First-principles data

SrAl2C2 (P-3m1), -0.5% (0001) biaxial strain; LAK; calculated energy band gap 0.84 eV
MoO3-II (P21/m); DFT (LDA); calculated energy band gap 1.98 eV [experiment: MoO3 (Pnma): optical gap 3.1 eV (commercial sample, approximate, optical absorption edge)]
CsRbAg2S2 (P4mm); r2SCAN+D4; calculated energy band gap 1.22 eV
galena (PbS) (Fm-3m), +1.5% shear strain between [110] and [001]; mBEEF; calculated energy band gap 0.71 eV [experiment: unstrained PbS (Fm-3m): band gap 0.41 eV (direct)]
RbAgBr2 (R-3m), same cell size and shape as RbKBr2; r2SCAN+SOC; calculated energy band gap 2.51 eV
BeCd2Te3 (P3m1), -2.4% (0001) biaxial strain; DFT-HSE06; calculated energy band gap 1.76 eV
ordered Ga0.5Al0.5P0.5As0.5 (R3m); N12-SX; calculated energy band gap 2.21 eV
VWCN (Pmn2_1), same cell size and shape as NbWCN; HSEsol; calculated energy band gap 0.00 eV
Y2Pt6B (Fm-3m); HSEsol; calculated energy band gap 0.00 eV
CaCoS2O8 (C2/m); DFT (LDA) (remark: doubtful: the gap is so narrow that the bands may be crossed or inverted); calculated energy band gap 0.06 eV
Ba3SrNb2O9 (P-3m1); GW (G0W0 from HSE06); calculated energy band gap 5.01 eV
TiCu2Pt (P4mm); DFT-r2SCAN; calculated energy band gap 0.00 eV
Zn2PbSnS4 (P2/m); DFT-HSE06; calculated energy band gap 0.24 eV
BeCd2Hg2Te5 (P1); M08-HX; calculated energy band gap 3.59 eV
ordered Mg0.4Zn0.6S0.2Se0.8 (R3m), +0.8% (10-10) biaxial strain; DFT-HSE06; calculated energy band gap 2.55 eV
Be2Zn3SSe4 (R3m), at a pressure of 6 GPa; r2SCAN0; calculated energy band gap 4.04 eV
NS2O (P-1), at a pressure of 4 GPa; DFT-r2SCAN; calculated energy band gap 1.70 eV
Sr2Sc2O5 (C2/m), at a pressure of 2.5 GPa; DFT-PBEsol; calculated energy band gap 3.24 eV
antimonselite (antimony(III) selenide), -2% (010) biaxial strain; evGW0@r2SCAN; calculated energy band gap 1.30 eV [experiment: unstrained Sb2Se3 (orthorhombic, Pnma): band gap 1.2 eV]
SbRh3 (Pm-3m), same cell size and shape as VRh3; SCAN; calculated energy band gap 0.00 eV
TaCu2Al3 (P4/mmm), same cell size and shape as TaCu2Zn3; M06-SX; calculated energy band gap 0.00 eV
Pd5Mn (Cmmm); DFT (LDA); calculated energy band gap 0.00 eV
CaFe2Si2 (I4/mmm), +2% [100] uniaxial strain, lateral dimensions fixed; HSE12; calculated energy band gap 0.00 eV
L12 TiAl3 (Pm-3m), +1% uniaxial strain along [110]; GW (G0W0 from PBE); calculated energy band gap 0.00 eV [experiment: unstrained TiAl3 (phase not stated): band gap 0 eV (metallic, no gap)]
ordered Mg0.75Hg0.25S0.75Te0.25 (Pmm2); GW (G0W0 from HSE06); calculated energy band gap 2.13 eV
BaLaAl2Ge2 (P-3m1); DFT-HSE06; calculated energy band gap 0.00 eV
AgLi2LaP2 (P-3m1), -1.5% uniaxial strain along [0001]; Hartree-Fock; calculated energy band gap 5.91 eV
NiVF6 (R-3); BEEF-vdW (remark: not the ground state); calculated energy band gap 0.00 eV
2H-tungsten disulphide, [11-20], [0001] shear strain component = +3.38%; DD-PBE0; calculated energy band gap 1.55 eV [experiment: unstrained WS2 (layer-type, P63/mmc): band gap 1.35 eV]
NaScGeO4 (I-4); GW (G0W0 from HSE06); calculated energy band gap 6.95 eV
AgCuHgGeSe4 (I-4), -0.5% (100) biaxial strain; DFT-r2SCAN; calculated energy band gap 0.00 eV
Pd2LiCd5 (Cmmm); DFT-HSE06 (remark: doubtful: it relaxed to a cell whose proportions differ from the given one's by over 8%); calculated energy band gap 0.00 eV